Calculated properties

When Sc8Ru6CoRh in Cmmm is calculated with DFT-r2SCAN, the E_form is -0.61 eV atom⁻¹.
We ran DFT-HSE06 on MnAu6CdAg in Cm, monoclinic and found that its E_form is -0.20 eV atom⁻¹.
When Na2ThF6 in P321, trigonal is calculated with DFT-HSE06, the E_form is -3.70 eV atom⁻¹.
When Sc5Al3 in P4/mmm, tetragonal is calculated with DFT-PBEsol, the E_form is -0.36 eV atom⁻¹.
When Ta3Nb5 in P4/mmm is calculated with DFT-PBEsol, the E_form is 0.00 eV atom⁻¹.
We ran DFT-HSE06 on Ni4Cu3Zn in I4/mmm, tetragonal (remark: doubtful: it includes the strain energy of another functional's geometry) and found that its E_form is 0.06 eV atom⁻¹.
We ran r²SCAN+D3(BJ) on a 2D sheet of TaMoS3Se in Pmc21, orthorhombic (1 ML) and found that its E_form is -1.00 eV atom⁻¹.
When Pt2InGa3 in Pn-3m is calculated with DFT-PBEsol, the E_form is -0.53 eV atom⁻¹.
We ran DFT-HSE06 on Y2ZrAs3 in I4/mmm, tetragonal (remark: doubtful: it includes the strain energy of another functional's geometry) and found that its E_form is -1.61 eV atom⁻¹.
We ran SevenNet-0 (machine-learned potential) on NaAlSnPbO6 in R3, rhombohedral and found that its E_form is -1.75 eV atom⁻¹.
We ran r²SCAN+D3(BJ) on ordered Hf0.25Zr0.25Ti0.5SSe in C2/m, monoclinic and found that its E_form is -1.52 eV atom⁻¹.
When HfZrTiNi4As4 in Pm, monoclinic is calculated with DFT-PBEsol, the E_form is -0.81 eV atom⁻¹.
When MoCl4 in C2/m is calculated with r²SCAN+rVV10, the E_form is -1.15 eV atom⁻¹. Experiment gives MoCl4 (C2/m) a formation enthalpy of -504.2 kJ/mol (monoclinic, 298 K).
We ran DFT-PBEsol on InGaNAs in P3m1, trigonal and found that its E_form is -0.11 eV atom⁻¹.
When MgHf2In3 in P4/mmm, tetragonal is calculated with DFT-PBEsol, the E_form is -0.17 eV atom⁻¹.
We ran SevenNet-0 (machine-learned potential) on Y2CS in P63/mmc, hexagonal and found that its E_form is -1.30 eV atom⁻¹.
We ran DFT-r2SCAN on RhPdZnAl in P4mm, tetragonal and found that its E_form is -0.83 eV atom⁻¹.
We ran DFT-HSE06 on scheelite-type LiBiF4 and found that its E_form is -2.67 eV atom⁻¹.
When CSi7 in C2/m, monoclinic is calculated with r²SCAN-L (remark: doubtful: it includes the strain energy of another functional's geometry), the E_form is 0.93 eV atom⁻¹.
When AlB2N2P in I-4m2, tetragonal is calculated with LAK (remark: doubtful: it includes the strain energy of another functional's geometry), the E_form is -0.67 eV atom⁻¹.
When Pt2Ag3 in R-3m, rhombohedral is calculated with DFT-HSE06 (remark: doubtful: it includes the strain energy of another functional's geometry), the E_form is -0.07 eV atom⁻¹.
When ordered Sn0.4Si0.2Ge0.4 in Cm, monoclinic is calculated with DFT-r2SCAN, the E_form is 0.09 eV atom⁻¹.
When La3YPtCu3 in Pmm2, orthorhombic is calculated with DFT-r2SCAN, the E_form is -0.46 eV atom⁻¹.
When CaAu4Ag2 in I4/mmm, tetragonal is calculated with DFT-HSE06 (remark: doubtful: it includes the strain energy of another functional's geometry), the E_form is -0.33 eV atom⁻¹.